| Formula | System | Method | d(Mo–Cl) at the TS (bond cleaved) [Å] | Lower bound on the magnitude of the imaginary frequency at the transition state [cm-1] |
|---|---|---|---|---|
| adsorbate-free Cu(100) | reaction MoO2Cl2 → MoO2Cl* + Cl* (dissociative adsorption), 1.01 nm² surface cell | r2SCAN+rVV10 | 2.92 | 60 |